Sc6AsSe5 [C2/m, monoclinic]
functional: r2SCAN with the coupling to phonons
Sommerfeld constant from r2SCAN with any spin-orbit coupling correction included: 19.90 mJ/(mol K²)